DFT results

Task: estimate the r2SCAN+rVV10 result for Ga3Se4 (Pnma).
Answer: V/N 26.6 Å³ per atom

Task: estimate the r2SCAN result for K4BN2Cl (P-1).
Answer: V/N 23.2 Å³ per atom

Q: What does r2SCAN+U give for Sr2YMnO5 (C2/m)?
A: The V/N is 14.2 Å³ per atom.

Task: estimate the r2SCAN result for Rh4TcO8 (R-3m).
Answer: V/N 11.8 Å³ per atom

Q: What does r2SCAN+U+rVV10 give for CrSnSeO4 (P1)?
A: The V/N is 13.2 Å³ per atom.

Task: estimate the r2SCAN result for YInTiO5 (C2/m).
Answer: V/N 12.3 Å³ per atom

Q: What does r2SCAN give for RbBH4 (P42/nmc)?
A: The V/N is 13.8 Å³ per atom.

Q: What does r2SCAN+rVV10 give for MgAlPO (Pnma)?
A: The V/N is 15.0 Å³ per atom.

Task: estimate the r2SCAN+rVV10 result for ScTiSbO6 (P21/c).
Answer: V/N 11.1 Å³ per atom

Task: estimate the r2SCAN result for La4GdO7 (Cm).
Answer: V/N 16.7 Å³ per atom

Q: What does r2SCAN give for BaInNb2N5 (P212121)?
A: The V/N is 17.8 Å³ per atom.

Q: What does r2SCAN+U+rVV10 give for PbMnZrO5 (Pbam)?
A: The V/N is 13.1 Å³ per atom.